Within binary-encounter-Bethe (BEB) theory on G0W0 levels//ωB97X-D3(BJ), gaseous W(CO)4(SMe2) (name: tetracarbonyl(dimethyl sulfide)tungsten) (remark: not checked against measurements) is found to have a Maxwell-averaged electron ionisation rate coefficient ⟨σv⟩ at Te = 2 eV of 1.8e-15 m³/s, a Maxwell-averaged electron ionisation rate coefficient ⟨σv⟩ at Te = 3 eV of 9.6e-15 m³/s, a Maxwell-averaged electron ionisation rate coefficient ⟨σv⟩ at Te = 5 eV of 4.7e-14 m³/s and a Maxwell-averaged electron ionisation rate coefficient ⟨σv⟩ at Te = 10 eV of 2.1e-13 m³/s.